When a Zn atom (with a share of the trapped electrons; neighbours O at 1.89 and 2.01 Å; nearest metal Ga at 2.48 Å; 1.63 Å from the defect) at an O vacancy (charge 0; the missing O was bonded to 1 Ga and 2 Zn; nearest metals Zn at 1.6 Å, Ga at 1.7 Å, Zn at 1.8 Å, Zn at 2.7 Å and Zn at 3.3 Å) in a-InGaZnO₄ is calculated with LAK ΔSCF on r2SCAN geometries (remark: not checked against measurements; a learned potential made the glass), the Zn 2p BE shift vs. mean Zn BE of the defect-free film is 0.62 eV. When the homogeneous gas reaction SiH₃CH₃ + OH → SiH₃CH₂ + H₂O (abstraction route) is calculated with r2SCAN-D4//ωB97X-D3(BJ), the enthalpy of reaction at 298 K is -72.3 kJ/mol.